rev-vdW-DF2 predicts that magnesium telluride [R-3m] (uniaxially strained by -3% along [11-20]) has an elastic strain energy of 3.287 meV atom⁻¹ and a uniaxial stress σ (positive in tension) of -1.069 GPa.
HSE gives Fe3MgSn2 [P6/mmm] a DOS near E_F (about ±0.2 eV) of 0.438 states/eV per atom, a spin polarisation near the Fermi level of -41.28 % and a largest atomic spin magnetic moment of 2.915 Bohr magnetons.
MACE-MPA-0 (machine-learned potential) predicts that BaCrF6 [R-3m] ((0001) in-plane biaxial strain of +0.5%) has a frequency of the lowest Γ-point optical mode (negative values denote imaginary frequencies) of 46.29 cm⁻¹.
r²SCAN gives VFeF6 [R-3] ((0001) in-plane biaxial strain of -1%) a magnetic moment of 0.38 μB/atom.